Simulation summary

[LDA] MgLiSn (F4̄3m), uniaxial [111] strain of +3%, laterally clamped: density of states within about 0.2 eV of the Fermi energy = 0.437 states/eV per atom, average Fermi velocity = 8.309 10⁵ m/s, strain energy = 3.545 meV per atom, axial stress under uniaxial loading (tensile positive) = 1.706 GPa
[r2SCAN] Ba₂YCu₃O₈ (P4/mmm), (001) plane strained biaxially by -3%: strain energy = 26.02 meV per atom, average in-plane normal stress (+ tensile, − compressive) = -11.73 GPa
[GFN1-xTB (tight binding)] B₃P₂As (Cm): Debye temperature from elastic constants = 845.1 K
[PW91] Ta₂WS₆ (Cm): density of states within about 0.2 eV of the Fermi energy = 0.535 states/eV per atom